Simulation summary

We ran DFT (PBEsol) on a neutral missing gold atom (site 1 of 2) in PdAu4In2 intermetallic (space group Cmmm) (28-atom supercell) and found that its N(E) within ~0.4 eV of EF is 0.370 states/eV per atom.
When Sr2Li2CuAgO4 (space group C2) is calculated with SevenNet-0 (machine-learned potential), the isotropic shear modulus μ (Hill approximation) is 24.96 GPa, the VRH-averaged elastic modulus E is 65.49 GPa, the highest Gamma-point phonon wavenumber of the calculated cell is 691.5 cm^-1, the mixing enthalpy with respect to P-4m2 SrLiCuO2 and P-4m2 SrLiAgO2 is -7.125 meV/atom, the Voigt-Reuss-Hill Poisson ratio ν_VRH is 0.312 and the speed of sound (longitudinal, polycrystalline) is 4.421 km/s.